MgIn3Sn (P21/c) by r2SCAN -> plasma frequency 4.92 eV, rms Fermi velocity 7.76 ×10⁵ m/s, resistivity times mean free path 17.0 ×10⁻¹⁶ Ω m², lowest plasma frequency 4.45 eV, highest plasma frequency 5.61 eV, resistivity times mean free path along best axis 13.8 ×10⁻¹⁶ Ω m²
orthorhombic GaAg<sub>5</sub>La<sub>6</sub> (Immm) by r2SCAN -> plasma frequency 2.96 eV, rms Fermi velocity 3.28 ×10⁵ m/s, resistivity times mean free path 20.2 ×10⁻¹⁶ Ω m², lowest plasma frequency 2.78 eV, highest plasma frequency 3.13 eV, resistivity times mean free path along best axis 18.6 ×10⁻¹⁶ Ω m²
rhombohedral Rh<sub>3</sub>Ni<sub>3</sub>S<sub>8</sub> (R-3m) by r2SCAN -> plasma frequency 1.86 eV, rms Fermi velocity 2.07 ×10⁵ m/s, resistivity times mean free path 32.6 ×10⁻¹⁶ Ω m², lowest plasma frequency 1.81 eV, highest plasma frequency 1.88 eV, resistivity times mean free path along best axis 31.4 ×10⁻¹⁶ Ω m²
monoclinic TaSbSe<sub>4</sub> (C2/m) by r²SCAN+rVV10 -> plasma frequency 1.91 eV, rms Fermi velocity 4.41 ×10⁵ m/s, resistivity times mean free path 63.5 ×10⁻¹⁶ Ω m², lowest plasma frequency 0.68 eV, highest plasma frequency 2.79 eV, resistivity times mean free path along best axis 29.8 ×10⁻¹⁶ Ω m²
tetragonal Bi<sub>4</sub>Ag<sub>3</sub>PdBa<sub>2</sub> (P-4m2) by r²SCAN+rVV10 -> plasma frequency 3.94 eV, rms Fermi velocity 6.27 ×10⁵ m/s, resistivity times mean free path 21.6 ×10⁻¹⁶ Ω m², lowest plasma frequency 2.43 eV, highest plasma frequency 4.50 eV, resistivity times mean free path along best axis 17.1 ×10⁻¹⁶ Ω m²
trigonal Zr<sub>3</sub>N<sub>2</sub> (P-3m1) by r2SCAN -> plasma frequency 3.48 eV, rms Fermi velocity 3.65 ×10⁵ m/s, resistivity times mean free path 15.6 ×10⁻¹⁶ Ω m², lowest plasma frequency 3.40 eV, highest plasma frequency 3.63 eV, resistivity times mean free path along best axis 14.1 ×10⁻¹⁶ Ω m²
monoclinic TcOCl<sub>2</sub> (C2/m) by r²SCAN+rVV10 -> plasma frequency 3.62 eV, rms Fermi velocity 4.98 ×10⁵ m/s, resistivity times mean free path 19.5 ×10⁻¹⁶ Ω m², lowest plasma frequency 0.19 eV, highest plasma frequency 6.24 eV, resistivity times mean free path along best axis 6.59 ×10⁻¹⁶ Ω m²
Pt2SnBi (Pmmn) by r2SCAN -> plasma frequency 5.29 eV, rms Fermi velocity 7.29 ×10⁵ m/s, resistivity times mean free path 14.0 ×10⁻¹⁶ Ω m², lowest plasma frequency 4.81 eV, highest plasma frequency 5.59 eV, resistivity times mean free path along best axis 12.3 ×10⁻¹⁶ Ω m²